We ran r²SCAN on cubic perovskite BaSiO3 (Pm-3m) and found that its mean atomic volume is 10.9 Å³/atom.

When the barium gold antimonide Ba2AuSb (R-3m) is calculated with PET-OMAD-S (machine-learned potential), the E_f is -0.88 eV atom⁻¹.

We ran r²SCAN on Pb4GeS4Se (R3m) (on the lattice of Pb4SnS4Se) (remark: without LO-TO splitting) and found that its highest-frequency Γ mode without LO–TO splitting is 232 cm⁻¹.

We ran GGA-PBEsol on SrAl intermetallic (Cmcm) and found that its mean atomic volume is 32.5 Å³/atom.